Calculated properties

CaZn3Al(100) surface (space group I4mm), slab thickness = 6.2 Å / DFT (PBEsol) / calculated E_gap 0.00 eV
Ca2MgRh3, thin (10-10)-oriented layer, thickness t ≈ 10 Å (ordered-cell indices), Ba substitution at the outermost Ca sites / DFT (r2SCAN) / WF 2.05 eV
PdNiZn5 (space group P4/mmm), Au substitutional on Zn (14-fold site), site fraction 1/20 / HSE12s / electronic density of states near the Fermi level (within about 0.4 eV) 0.288 states/eV per atom
CoFCl (space group P2_1/m), 2D sheet, 1-layer slab / DFT (r2SCAN) / ionisation energy 6.59 eV
ZrPtPdIn (space group F-43m), Ge substituting for In, 1 in 8 / r²SCAN+SOC / electronic density of states near the Fermi level (within about 0.4 eV) 0.516 states/eV per atom
FrLi2As (space group Pmmn), (010) surface, 14.1 Å film / TM (remark: doubtful: it includes the strain energy of another functional's geometry) / γ_surf 0.41 J/m^2
Mg4RhCu(100) surface (space group I422), slab thickness = 6.3 Å / rMS-RPBEl / calculated E_gap 0.00 eV
MgPdF6(10-10) surface (space group R-3), slab thickness = 4.3 Å / hybrid DFT (HSE06) / calculated minimum direct band gap 1.398 eV
Ti3Te5 (space group P-1), neutral Te vacancy (site 3 of 5), 32-atom cell, Te-rich / PET-OMAD-S (machine-learned potential) / formation energy 2.86 eV
In5Ga3As8 (space group Pm), neutral In vacancy (site 4 of 5), vs. pure elements, 32 atoms/cell / hybrid DFT (HSE06) (remark: doubtful: it includes the strain energy of another functional's geometry) / formation energy 4.13 eV
Ta3W2Ru (space group P4/mmm) / optB88-vdW (remark: doubtful: it includes the strain energy of another functional's geometry) / formation energy -0.24 eV atom⁻¹
Rb2As3 (space group Fmmm), neutral Rb vacancy (8-fold site), 30-atom simulation cell, Rb-rich chemical potentials / hybrid DFT (HSE06) (remark: doubtful: it includes the strain energy of another functional's geometry) / formation energy 1.88 eV
Ta4Nb2C5(110) surface (space group C2/m), slab thickness = 13.5 Å / hybrid DFT (HSE06) / calculated E_gap 0.00 eV
Ca4MgGa3 (space group P4/mmm), Hg substitutional on Ga (site 1 of 3), site fraction 1/12 / DFT (PBEsol) / electronic density of states near the Fermi level (within about 0.4 eV) 0.491 states/eV per atom
BaPt2GeBi(100) surface (space group P2_1/m), slab thickness = 19.1 Å / MS-PBEl / WF 3.46 eV
Hf2ZrTiO8 (space group P-42m), neutral F interstitial defect, 24-site supercell / DFT (PBEsol) / total magnetic moment per cell 0.994 Bohr magnetons / largest single-site spin moment (m_max) 0.102 Bohr magnetons
BaCa2Au2 (space group Cmc21), Rb substituting for Ba, 1 in 6 / DFT (PBEsol) / substitutional energy 0.89 eV
LaRh4Sn6 (space group I-42m), (001) surface, 14.4 Å film / rVV10 (remark: doubtful: it includes the strain energy of another functional's geometry) / γ_surf 1.04 J/m^2
Ru2IrSi3(110) surface (space group P4/mmm), slab thickness = 6.3 Å / DFT (r2SCAN) (remark: doubtful) / electronic density of states near the Fermi level (within about 0.2 eV) 0.341 states/eV per atom
Rh(0001) surface (space group R-3m), slab thickness = 19.6 Å / hybrid DFT (HSE06) / calculated E_gap 0.00 eV [lab value: bulk Rh (Fm-3m): band gap 0 eV (a metal, no gap)]
Mg2Mn2Te3Se (space group Fmm2) / DFT (PBEsol) (remark: not the ground state) / elastic Debye temperature θD 178.0 K
Sn4GeSe10 (space group C2/m), sheet, 1 layer / HSE03 / calculated minimum direct band gap 1.034 eV
In2TaNbN4 (space group P-6m2) / WC (remark: doubtful: it includes the strain energy of another functional's geometry) / formation energy -0.42 eV atom⁻¹
ZrCd3 (space group Pm-3m), (111) surface, 15.0 Å film / hybrid DFT (HSE06) / electronic density of states near the Fermi level (within about 0.2 eV) 0.595 states/eV per atom
YFBr2, neutral Y vacancy in a sheet, vs. pure elements, 36 atoms/cell / hybrid DFT (HSE06) / formation energy 12.90 eV
In2Al3P3Sb2 (space group R3m), Cd substituting for In (next to 1 P and 3 Sb), 1 in 8 / AM05 (remark: doubtful: it includes the strain energy of another functional's geometry) / substitutional energy -0.07 eV
Hf2ZrSeTe5 (space group P3m1), Y substituting for Hf (next to 3 Se and 3 Te), 12.5% Y / r²SCAN+D3(BJ)-ATM / electronic density of states near the Fermi level (within about 0.4 eV) 0.191 states/eV per atom
Ga2Al2P3Sb (space group P3m1), neutral Al-on-Sb antisite, 32-atom cell, from the pure elements / hybrid DFT (HSE06) (remark: doubtful: it includes the strain energy of another functional's geometry) / formation energy 1.28 eV
Ba2SnTeS6 (space group Pmn2_1) / hybrid DFT (HSE06) / onset of the high-absorption region (α ≥ 10/μm) 2.045 eV
Si4C3Ge (space group Pm), neutral Ge vacancy (site 2 of 2), 32-atom cell, from the pure elements / PET-OMat-S (machine-learned potential) / formation energy 0.15 eV
L12 CrPt3, Zn substitutional on Pt, site fraction 1/24 / DFT (r2SCAN) / substitutional energy -0.75 eV
Co2Al5 (space group P6_3/mmc), neutral Al-on-Co antisite (6-fold site), 28-site supercell / DFT (r2SCAN) / electronic density of states near the Fermi level (within about 0.4 eV) 0.305 states/eV per atom